Simulation summary

| Compound | Symmetry | Method | Elastic constant C33 [GPa] | Elastic constant C44 [GPa] | Elastic constant C66 [GPa] | experiment |
|---|---|---|---|---|---|---|
| ZnAl2O4 spinel | Fd-3m, #227 | MS2 | 305 | 145 | 145 | C44 = 139 GPa (spinel, single crystal, 298 K, Brillouin scattering) |
| dwornikite (NiSO4·H2O) | - | optB86b-vdW | 101 | 38.0 | 21.5 | - |
| ilmenite MgTiO3 | - | HSE06+D3 | 299 | 93.1 | 105 | - |
| orthorhombic YTiO3 | - | r²SCAN | 296 | 75.1 | 99.9 | - |